* WMoS2Se2 in P3m1, -1% uniaxial strain along [11-20]: PBE+D3(BJ) average transverse strain 0.171 %
* Nb1 P2 Ta1 in Imm2: DFT-PBE length of lattice vector a 3.332 Å, b-axis lattice constant 3.347 Å, lattice parameter c 11.43 Å, density 8.750 g cm⁻³, mean nearest-neighbour (NN) spacing 2.537 Å, shortest P–neighbor distance in the first coordination shell 2.536 Å
* Ba1 O7 Pb2 Zr1 in Imma: DFT-PBEsol average volume per atom 14.5 Å³/atom
* ZrTi3Si4 in Pm, +3.6% biaxial strain in the (001) plane: DFT (LDA) electronic density of states near the Fermi level (within about 0.2 eV) 0.333 states/eV per atom
* Co2 Fe1 Mn1 Ni4 in Pmm2, +0.5% strain applied along the [001] axis: DFT-PBEsol length of lattice vector a 3.471 Å, b-axis lattice constant 3.485 Å, lattice parameter c 7.026 Å, density 9.055 g cm⁻³, mean nearest-neighbour (NN) spacing 2.451 Å, shortest Co–neighbor distance in the first coordination shell 2.446 Å
* Cd1 Mg1 Te4 Zn2 in Pm: DFT-PBEsol conduction-band effective mass 0.11 m₀
* Bi3 La5 in P63/mcm: DFT-r2SCAN heat of formation -1.00 eV/atom
* Hg1 S3 Se2 Zn4 in Cm: PET-MAD-S 1.6 (machine-learned potential) (remark: without LO-TO splitting) top zone-centre optical mode 329 cm-1
* Cr1 Lu1 O3 in Pnma: DFT-PBEsol (remark: not the ground state) lowest q = 0 optical phonon frequency ν_opt (minus sign if imaginary) 71.45 cm-1
* Mo1 S2, two-dimensional (2D) nanosheet, both in-plane lattice constants changed by -1.6%: DFT-PBE strain-induced change in total energy 8.206 meV per atom, avg. in-plane σ_2D (tension > 0) -2.900 N/m
* I1 K1 Mg1 Ni1 O6 in P312: HSEsol calculated band-gap energy 3.95 eV
* Hf2 O8 Ti1 Zr1 in Pm, biaxially strained by +3% in the (010) plane: DFT-PBEsol (remark: doubtful) strain-induced change in total energy 20.14 meV per atom
* Pt: SCAN C44 37.56 GPa, Hill-averaged Poisson ratio 0.437, polycrystalline longitudinal sound velocity 3.988 km/s, polycrystalline transverse sound velocity 1.330 km/s, elastic-constant Debye temperature T_D 183.5 K; vs measured: C44 = 76.5 GPa (fcc), Poisson's ratio = 0.38 (293 K), longitudinal speed of sound = 3.96 km/s (polycrystal, 293 K), transverse speed of sound = 1730 m/s (293 K), Debye temperature = 225 K (average value)
* Ge1 S1 Se1 in P3m1: PET-MAD-S 1.6+D3(BJ) (machine-learned potential) (remark: without LO-TO splitting) top zone-centre optical mode 363 cm-1
* AgAlMo2O8 in P2/c: DFT-r2SCAN conduction-band effective mass 2.45 m₀
* Ba2 La1 O6 Ta1 in C2/m: RPBE (remark: doubtful) hole eff. mass (directional harmonic avg.) 1.652 m₀